Simulation summary

## Co2 Mg1 P2 (space group I4/mmm, tetragonal), indium-for-magnesium substitution, site fraction 1/5
vdW-DF2 results
mean density of states in a window of roughly ±0.4 eV centred on E_F: 0.617 states/eV per atom

## Zr5Ni4Al (space group P4/m), Nb substituting for Zr (4-fold site), 1 in 15
r²SCAN+rVV10 results
remark: doubtful: it includes the strain energy of another functional's geometry
substitution energy: 0.65 eV

## Mg5Zn (space group P4/mmm), neutral O interstitial, 54-atom cell, Zn-rich
r²SCAN results
energy of formation: -4.35 eV

## K1 Na2 Ni1 O2 (space group I4/mmm, tetragonal), neutral nickel vacancy defect, 30-atom supercell, referenced to the pure elements
mBEEF results
remark: doubtful: it includes the strain energy of another functional's geometry
energy of formation: -0.05 eV

## Cd1 Te1 (space group Pmmn, orthorhombic), indium-for-cadmium substitution (site 2 of 2), site fraction 1/12
HSE06 results
calculated widest gap in the density of states around E_F: 1.157 eV
calculated energy separation between the highest filled and lowest empty states: 0.000 eV
measured: undoped Cd1 Te1 (F-43m): band gap = 1.5 eV (bulk)

## Al1 Pd2 (space group Pnma, orthorhombic)
r²SCAN results
cell volume per atom: 14.3 Å³/atom

## Ga1 Hf3 N2 (space group P6₃/mmc, hexagonal), silicon-for-gallium substitution, dopant: Si, 12.5%
HSE12 results
mean density of states in a window of roughly ±0.4 eV centred on E_F: 0.224 states/eV per atom

## Al4 Ba1 S4 Se4 Sr1 (space group C222, orthorhombic)
r²SCAN results
polycrystalline transverse sound velocity: 2.455 km s⁻¹
Debye characteristic temperature from elastic data: 272.1 K

## Al3 Ga1 P2 Sb2 (space group Cm, monoclinic), silicon-for-phosphorus substitution (next to 2 Al and 2 Ga), site fraction 1/12
PBEsol results
calculated widest gap in the density of states around E_F: 0.588 eV
calculated energy separation between the highest filled and lowest empty states: 0.000 eV

## Cs3 I5 Rb2 (space group C2/m, monoclinic)
HISS results
electron band mass: 0.36 m_0

## Cs2 Hg2 Sn1 Te4(010) surface (space group C2/m, monoclinic), 9.4 Å thick film
WC results
remark: doubtful: it includes the strain energy of another functional's geometry
surface energy per unit area: 0.29 J/m²

## Fe2 Ge2 Yb1 (space group I4/mmm, tetragonal), zinc-for-germanium substitution, site fraction 1/10
r²SCAN results
substitution energy: 1.01 eV